hybrid DFT (HSE06) run on tetragonal SrPd2Au4 [I4/mmm], V_Sr[0], 28-site supercell finished: average DOS within approximately ±0.4 eV of the Fermi level = 0.290 states/eV per atom
OFR2 run on Zr3Ta3Al2C4 [P3m1], neutral Zr vacancy (site 1 of 3), 36-atom cell finished: average DOS within approximately ±0.4 eV of the Fermi level = 0.324 states/eV per atom
DFT (PBEsol) run on Au5Ag2In6Sb2 [P1], neutral In-on-Sb antisite (4-fold site), 30-atom cell finished: average DOS within approximately ±0.4 eV of the Fermi level = 0.335 states/eV per atom
vdW-DF-cx run on orthorhombic CaAg2In5 [Immm] finished: average DOS within approximately ±0.4 eV of the Fermi level = 0.328 states/eV per atom
DFT (PBEsol) run on NiSi2 [Fm-3m], Cd substituting for Si, 1 in 32 (remark: doubtful) finished: average DOS within approximately ±0.4 eV of the Fermi level = 0.306 states/eV per atom
DFT (LDA) run on orthorhombic YNiIn2 [Cmcm] finished: average DOS within approximately ±0.4 eV of the Fermi level = 0.483 states/eV per atom
DFT (r2SCAN) run on tetragonal LaCu3Ga4 [P4/mmm], V_Ga[0], 32-site supercell finished: average DOS within approximately ±0.4 eV of the Fermi level = 0.426 states/eV per atom
GAM run on tetragonal Au2Cu2SnBi [I4mm], Zn_Au (next to 1 Au, 4 Bi, 4 Cu and 1 Sn), 1 of 10 replaced finished: average DOS within approximately ±0.4 eV of the Fermi level = 0.344 states/eV per atom
DFT (PBEsol) run on rhombohedral TbC3O6H3 [R3m], V_O[0] (3-fold site), 26-site supercell finished: average DOS within approximately ±0.4 eV of the Fermi level = 0.472 states/eV per atom, spin polarization near the Fermi level = -96.75 %, net spin magnetic moment per cell = 12 μ_B, maximum spin magnetic moment on a single atom = 5.849 μ_B
r²SCAN+D3(BJ) run on BaY3Ru [P63/mmc], neutral Ba vacancy, 30-atom cell finished: average DOS within approximately ±0.4 eV of the Fermi level = 0.957 states/eV per atom
mBEEF run on HfNb2Mo [F-43m] finished: average DOS within approximately ±0.4 eV of the Fermi level = 1.370 states/eV per atom
DFT (PBEsol) run on PdNi5 [P-3m1] finished: average DOS within approximately ±0.4 eV of the Fermi level = 1.503 states/eV per atom, spin polarization near the Fermi level = -64.55 %, G_H = 97.74 GPa, polycrystalline Young's modulus (Hill) = 255.6 GPa, C11 = 375.8 GPa, C12 = 157.2 GPa